vdW-DF-C09 predicts that MgZrCu4 (F-43m) has a density of states within about 0.2 eV of the Fermi level of 0.441 states/eV per atom.

HISS predicts that Pt₃SiGe (No. 63) has a density of states within about 0.4 eV of the Fermi level of 0.280 states/eV per atom and an energy of mixing from Pt3Ge2 and Pt3Si2 in the Cmcm structure of -8.128 meV/atom.

DFT (PBEsol) gives CaPdAgSi₂ (No. 119) an energy of formation of -0.58 eV per atom.

HSE06 hybrid DFT gives NbVO₅ (No. 129) (at a pressure of 6 GPa) a calculated band gap of 3.17 eV.

HSE06 hybrid DFT predicts that ordered Zn₀.₂₅Cd₀.₇₅Te (No. 25) has a calculated smallest direct gap of 1.638 eV.

DFT (PBEsol) predicts that rutile ruthenium(IV) oxide (+3% biaxial strain parallel to (110)) has a density of states within about 0.2 eV of the Fermi level of 0.625 states/eV per atom, an energy relative to the unstrained cell of 37.22 meV/atom and a mean in-plane stress, positive in tension of 18.14 GPa.

r2SCAN meta-GGA gives NaPbTlBr₆ (No. 149) a hole mass (harmonic mean over directions) of 1.826 m_e.

PET-OMat-S (machine-learned potential) predicts that Ag2AuSn2 (P3m1) has a lowest optical phonon at the zone centre (negative if imaginary) of 17.33 cm⁻¹.

r2SCAN+SOC predicts that Sr2Ag3In (Cm) (at 1 GPa) has a density of states within about 0.2 eV of the Fermi level of 0.565 states/eV per atom.

r2SCAN+SOC predicts that Nb2WC2 (R3m) has a resistivity times mean free path, ρλ (along c) of 7.176 10⁻¹⁶ Ω m².

PET-OMat-S (machine-learned potential) predicts that CuTl3As2Se2 (P-4m2) has an energy of formation of -0.05 eV per atom.

DFT (PBEsol) predicts that Ba4Ag (Pm-3m) has an energy of formation of -0.04 eV per atom.

CAM-B3LYP predicts that Pb₂SnS₂Te (No. 164) has a calculated smallest direct gap of 2.831 eV.

r2SCAN meta-GGA gives ZrTiAs (No. 139) (at a pressure of 5 GPa) (remark: without LO-TO splitting) a top optical phonon of 368 cm⁻¹.

PET-OMat-S (machine-learned potential) gives CoAg₂SnSe₄ (No. 82) (remark: not the ground state) a bulk modulus of 54 GPa.

DFT (PBEsol) gives AuCuCoSn (No. 156) (remark: without LO-TO splitting) a top optical phonon of 266 cm⁻¹.

PET-MAD-S 1.6 (machine-learned potential) gives In2Ga2P3As (P3m1) an energy of formation of -0.40 eV per atom.

DFT (PBEsol) gives Sr₃Sc₂O₆ (No. 139) (+2.4% biaxial strain parallel to (001)) a volume of 15.2 Å³ per atom.

rVV10 predicts that Si₂Te (No. 63) (at a pressure of 4 GPa) has a density of states within about 0.2 eV of the Fermi level of 0.231 states/eV per atom.

DFT (PBEsol) predicts that La₃MoO₆ (No. 148) (remark: not the ground state) has a highest zone-centre vibration of the computed cell of 538.3 cm⁻¹.

DFT (PBEsol) predicts that NaInTe₂ (No. 5) (remark: doubtful) has a mean electronic relative permittivity of 9.040 and a long-wavelength refractive index (mean over directions) of 3.007.

PET-OMat-S (machine-learned potential) predicts that CaRh3SnGe (P-6m2) has a volume of 19.0 Å³ per atom.

DFT (PBEsol) predicts that Mg₂CdHgZnS₅ (No. 8) has a lattice constant a of 13.25 Å, a lattice constant b of 4.005 Å, a lattice constant c of 9.831 Å, a density of 4.289 g/cm³, a mean distance to the nearest neighbour of 2.413 Å and a β of the conventional cell of 119.3 °.

r2SCAN meta-GGA gives Fr₂Li₃I₄Br (No. 12) a mean electronic relative permittivity of 3.084 and a long-wavelength refractive index (mean over directions) of 1.756.